Simulation summary

orthorhombic Fe₄NiPtB₆ (Amm2, no. 38), 1:1 superlattice by DFT (PBE) => average distance from Pt to its 7 nearest neighbors 2.252 angstrom